DFT results

r2SCAN ΔSCF on r2SCAN+rVV10 geometries gives a surface Zr atom (bonded to 6 O, and to I of the adsorbate; 1.5 Å below the adsorbate-free surface's top heavy atom) beside intact adsorbed SiH2I2 on OH-terminated m-ZrO₂(1̄11) (4.5 bridging OH nm⁻²) (adsorption density 0.75 nm⁻²) (remark: its lab check passed, but had no case like this; its calibration, in a metal, may not carry over; at best metastable, as a reacted form is lower; a bond of the surface opens; less sure for a transition metal in a compound) a core-level Zr 3d5/2 binding energy (from the vacuum level of the adsorbate-free surface, calibrated to one measured line) of 186.16 eV.